DFT results

compound & system & method & remark & average length of the stretching bonds [Å] \\
\hline
α-cristobalite SiO2(101) with 4.9 single silanols per nm² & band of the C-H stretch of CH2 bonded to two C (mixed with the symmetric C-H stretch of CH2 bonded to two C; one mode per cell) at the reacting site after the step O-H* + Ir(MeCp)(chd) → O-Ir(chd)* + MeCpH (chd = 1,3-cyclohexadiene), 1.6 nm² cell & DFT-PBEsol & the product may have lower forms & 1.107 \\